With r²SCAN, we obtain for Al4CuPd3Y2 (P-4m2) an electron occupation of the 3p subshell per aluminum atom of 2.3 and a mean energy of the filled aluminum 3p states measured from the Fermi level of -2.82 eV. Calculations on Ca8Ga2Ir (C2/m) with r²SCAN yield an interband ε2 at 3 eV of 6.7 and an interband ε2 at 5 eV of 4.0. Calculations on B3LaMgO7 (Cmme) with r²SCAN yield a non-SOC r2SCAN band gap of 4.93 eV. Calculations on NH4Cl (ammonium chloride) (P63mc) with r2SCAN+rVV10 yield an energy offset between the first and second valence bands of 0.00 eV. With r2SCAN+rVV10, we obtain for Cs3La2S6U (C2/m) a net spin moment of 0.00 μB per atom. With r²SCAN, we obtain for MgFe2O4 (magnesium ferrite) (C2/m) a ⟨μ_spin(Fe)⟩ including induced moments of 4.86 μB. With r²SCAN, we obtain for CaPZn (C2/m) a bulk modulus of 63 GPa. Calculations on AsAu3Sn4 (Cmmm) with r²SCAN yield an elastic tensor component C11 of 115 GPa, an elastic tensor component C12 of 44.1 GPa, an elastic tensor component C13 of 79.4 GPa, an elastic tensor component C22 of 151 GPa, an elastic tensor component C23 of 37.0 GPa and an elastic tensor component C33 of 101 GPa. Calculations on Ga8PtSc2 (P4/mmm) with r²SCAN yield a mean atoms-in-molecules (AIM) basin volume for Sc of 11.3 Å3, a mean atoms-in-molecules (AIM) basin volume for Pt of 22.5 Å3 and a mean atoms-in-molecules (AIM) basin volume for Ga of 17.9 Å3. With r²SCAN, we obtain for CuH3O7STb (Pnma) a G-modulus of 38.7 GPa, a Young's modulus E of 101 GPa, a negative ratio of transverse to axial strain of 0.30, a crystallographic density Dx of 4.46 g/cm^3, a bulk modulus of 84.9 GPa and a universal elastic anisotropy (AU) of 0.08. Calculations on Ga7La2Pt (P-4m2) with r²SCAN yield a crystallographic density Dx of 7.98 g/cm^3. With r²SCAN, we obtain for Co3GaNi12 (P4/mmm) a DOS at EF of 0.88 per eV per atom. With r2SCAN+rVV10, we obtain for La4N2Sb2Se (C2/m) an ε1 at 633 nm of 10 and an imaginary part of the relative permittivity at 633 nm of 3.1. With r2SCAN+rVV10 shifted to the HSE06 gap, we obtain for PtSO4 (platinum(II) sulfate) (Ibam) a static refractive index n(0) of 1.93, a clamped-ion dielectric permittivity ε(∞) of 3.72, a 589 nm refractive index of 1.96, a double refraction at long wavelengths of 0.176, a Δn at 589 nm of 0.196 and a constringence of 37. Calculations on Cu(O2)(SeO3) (P21/c) with r²SCAN yield a V/N of 13.0 Å³/atom. With r²SCAN, we obtain for Am6S14Si2Zn (P3) a net spin moment of 1.57 μB per atom.